{"formula": "(101̄0)-oriented rhombohedral ZrHfC₂ surface", "sg": "R3̄m", "case": "5.7 Å thin film", "xc": "DFT-r2SCAN", "density of electronic states g(E) within roughly 0.2 eV on either side of the Fermi level [states/eV per atom]": 0.636}
{"formula": "orthorhombic ZrTiSi₂", "sg": "Pmn2₁", "xc": "DFT-PBEsol", "density of electronic states g(E) within roughly 0.2 eV on either side of the Fermi level [states/eV per atom]": 0.294}
{"formula": "Co3Si", "sg": "P63/mmc", "xc": "r²SCAN+rVV10", "density of electronic states g(E) within roughly 0.2 eV on either side of the Fermi level [states/eV per atom]": 0.891}
{"formula": "(101̄0)-oriented hexagonal zirconium monosulfide surface", "sg": "P6₃/mmc", "case": "11.6 Å thin film", "xc": "WC", "density of electronic states g(E) within roughly 0.2 eV on either side of the Fermi level [states/eV per atom]": 0.531}